DFT results

Q: What does PBEsol give for the tetragonal AgTe2Zn(110) surface [No. 122] (8.8 Å thick layer)?
A: The work function is 5.3 eV.

Task: estimate the r²SCAN result for the monoclinic BHf3Se3(010) surface [No. 11] (7.1 Å thick layer).
Answer: work function 4.3 eV